First-principles data

| Compound | Space group | Theory | Result |
|---|---|---|---|
| ErCoC (erbium cobalt carbide) | #131 | r2SCAN meta-GGA | volume per atom 15 Å^3/atom |
| LaY2MgC (lanthanum yttrium magnesium carbide) | #123 | r2SCAN meta-GGA | carbon 2p occupation number per atom 3.4; EF-referenced center of mass of the occupied C 2p partial DOS -1.79 eV |